First-principles data

formula; symmetry; theory; result
calcium nickel oxide CaNiO3; P63mc, hexagonal; r2SCAN+U; "m_n* parallel to the (001) plane 3.6 m0; m_e*[001] 2.3 m0"
intermetallic NiIr2Zn; C2/m, monoclinic; DFT (r2SCAN); "DOS at E_F with SOC 0.69 per eV per atom; E_coh (SOC) 4.81 eV atom⁻¹"
Cs2AgSbBr6 double perovskite; Fm-3m; r2SCAN+rVV10; "electric field gradient V_zz at Cs 0.00 ×10²¹ V/m²; electric field gradient V_zz at Ag 0.00 ×10²¹ V/m²; electric field gradient V_zz at Sb 0.00 ×10²¹ V/m²; electric field gradient V_zz at Br 30.3 ×10²¹ V/m²; η_Q(Br) 0.00; Br quadrupolar coupling constant C_Q (absolute value) 226 MHz"
intermetallic ZrCo4Rh; F-43m, cubic; DFT (r2SCAN); net magnetization 1.2 μB/atom